compound & symmetry & method & result & experiment \\
\hline
Ti$_{4}$LaN$_{6}$ & Cmcm, no. 63 & r2SCAN & density 5.70 g/cm^3; energy relative to competing phases 7 meV atom⁻¹; cohesive energy 6.42 eV per atom; DOS at the Fermi level 0.22 per eV per atom & - \\
FeSi-type RuSi & P213 & r2SCAN & density 8.24 g/cm^3; energy relative to competing phases -77 meV atom⁻¹; cohesive energy 6.13 eV per atom & density 8.25 g/cm³ (FeSi type) \\